Calculated properties

* hydroxylated monoclinic HfO2(-111) surface with 2.3 terminal and 2.3 bridging OH groups per nm², butanethiol adsorbed, slab cell with a surface area of 1.31 nm²: transition-state theory on rev-vdW-DF2//r²SCAN+rVV10 (remark: not checked against measurements) Arrhenius activation energy of molecular desorption (250 °C) 0.96 eV, log10 of the rate constant of molecular desorption in s⁻¹ (150 °C) 6.5, log10 of the rate constant of molecular desorption in s⁻¹ (250 °C) 8.7, log10 of the rate constant of molecular desorption in s⁻¹ (350 °C) 10.2, log10 of the rate constant of molecular desorption in s⁻¹ (450 °C) 11.2